Computed values

barium strontium arsenide (BaSr2As2) (space group P-3m1, trigonal) by r2SCAN and r2SCAN+rVV10 -> highest polar longitudinal frequency 198 cm-1